Computed values

Crystal & Method & Result \\
\hline
Os/Re/Ru(0001), 200 °C, 100 Pa & VASP (RPBE) & lowest second-layer exchange energy 0.37 eV; barrier to reaction between OH and H 0.91 eV; log₁₀ of the cleaning time t$_{clean}$ in s 6.94 \\
Pt3Ge/Ru(0001), 150 °C & our DFT code (PBE) & lowest second-layer exchange energy 0.94 eV; metal–CO stretching wavenumber at the top site 458 cm^-1; C-O bond stretching frequency of CO in the on-top position 2067 cm^-1; thermal desorption temperature 327 K; Θ_CO 0.25 ML \\